| Crystal | System | Theory | Remark | Result |
|---|---|---|---|---|
| reaction Ir(CH2CHCH2)3* → Ir(CH2CHCH2)2* + CH2CHCH2* on Si-terminated IrSi(011) (axes b < a < c) | - | rev-vdW-DF2 | this method puts whole depositions too far uphill | reaction energy for separately adsorbed reactants and products -1.81 eV |
| Al0.5Ga0.5N(10-10) surface without adsorbates | reaction NH3(g) → NH2* + H* (dissociative adsorption; NH2 goes to the Ga atom and H to the N atom) at two bonded surface atoms (bare Ga and bare N), 1.27 nm² cell | HSE06-D3(BJ)//r²SCAN+rVV10 | not checked against measurements; one random arrangement of the alloy | reaction energy with the separated reactants as the zero of energy, to the product -2.10 eV |
| bare (010) surface of β-Ga2O3 | etch step HF(g) → F (on 1 Ga) + H (on 1 O) (HF splitting its H-F bond, starting over Ga and O), 1.37 nm² cell | r²SCAN+rVV10 | not checked against measurements; the surface is metastable, as it has a lower form | product energy minus the sum of the isolated reactant energies -2.20 eV; energy of the same dissociation (from the separated reactants to its lowest product found, which may be bonded otherwise than in the equation) -2.51 eV |
| bare Ru(0001) | reaction HfCp2Cl2 → Hf(C5H5)2Cl* + Cl* (HfCp2Cl2 = dichlorobis(cyclopentadienyl)hafnium) at a full inhibitor layer of butanethiol (bound by BuSH → C4H9S* + ½ H2; 5.7 per nm²), less one molecule per cell,, 1.57 nm² cell | rev-vdW-DF2//r²SCAN+rVV10 | not checked against measurements; a product has no bond to the surface, and might desorb | energy of the adsorbed products relative to the separated reactants 0.54 eV |
| bare W(110) | reaction SiMe3(NEt2) → C7H18NSi* + H* (by C-H scission; SiMe3(NEt2) = (diethylamino)trimethylsilane), 1.13 nm² cell | optB88-vdW//r²SCAN+rVV10 | not checked against measurements | reaction energy with the products still adsorbed and the surface annealed, referenced to the separated reactants -1.76 eV |
| the reaction CH2CH* → C2H2* + H* on Al-terminated Al3Ta(110) | - | RPBE//rev-vdW-DF2 | not checked against measurements | reaction energy for separately adsorbed reactants and products 0.79 eV |
| AlH3(N(CH3)3)(ads) → AlH2(N(CH3)3)(ads) + H(ads) on NiAl(110) (Al/Ni-terminated) | - | RPBE//rev-vdW-DF2 | this method puts whole depositions too far uphill | reaction energy for separately adsorbed reactants and products -0.11 eV |
| disordered RuO2 layer on Ru(0001), with 3.8 OH per nm² (a model of ruthenium's native oxide) | reaction MoOCl4 → MoOCl3* + Cl*, 1.57 nm² cell | r²SCAN+rVV10 | not checked against measurements; one patch of a glass that a learned potential made | reaction energy with the products still adsorbed and the surface annealed, referenced to the separated reactants -2.16 eV |
| H-terminated Si(100)-(2×1), one H per surface dimer atom | reaction Si-H* + Ge2H6 → Si-GeH3* + GeH4, 1.18 nm² cell | HSE06-D3(BJ)//r²SCAN+rVV10 | not checked against measurements | reaction energy (from the separated reactants to the separated products, with the product in its lowest form found) -0.26 eV |
| Langmuir–Hinshelwood step Zn(C2H5)* + IrCl3* → Zn(C2H5)Cl* + IrCl2* on Ir(111) | - | RPBE//rev-vdW-DF2 | this method puts whole depositions too far uphill; a bond is so stretched that an adsorbate may be little more than its pieces | reaction energy for separately adsorbed reactants and products -0.09 eV |
| the reaction C2H6* → C2H5* + H* on Si-terminated MnP-type RhSi(011) (axes b < a < c) | - | optB88-vdW//rev-vdW-DF2 | not checked against measurements | reaction energy for separately adsorbed reactants and products -0.32 eV |
| amorphous SiO2 with 4.1 OH per 100 Å² of surface | reaction O-[C4H12NSi]* + Hf(MeCp)2Me2 → O-Hf(MeCp)2Me* + [C4H12NSi]Me (Hf(MeCp)2Me2 = dimethylbis(methylcyclopentadienyl)hafnium) at a full inhibitor layer of bis(dimethylamino)dimethylsilane (bound by SiMe2(NMe2)2 + H* → SiC4H12N* + C2H7N; 2.1 per nm²), less one molecule per cell,, 1.45 nm² cell | HSE06-D3(BJ)//r²SCAN+rVV10 | not checked against measurements; one patch of a glass that a learned potential made; the reference layer relaxed to a lower form; the slab has a lower form | energy of the adsorbed products relative to the separated reactants 0.12 eV; ΔE_rxn (separated reactants → separated products) -0.47 eV |